Computed values

Within r²SCAN+rVV10, a free-standing (001) film of 8 cation layers cut from monoclinic (P21/c) Hf0.5Zr0.5O2 (Hf and Zr in alternate planes, bare) (remark: not checked against measurements) is found to have a mean d(M–O_2c) on the higher-E_vac face of 2.04 Å, an avg. O Bader charge (bound to 2 cations, higher-E_vac face) of -1.28 e, a mean d(M–O_3c) on the higher-E_vac face of 2.05 Å, an avg. O Bader charge (bound to 3 cations, higher-E_vac face) of -1.28 e, a mean d(M–O_4c) on the higher-E_vac face of 2.24 Å and an avg. O Bader charge (bound to 4 cations, higher-E_vac face) of -1.37 e.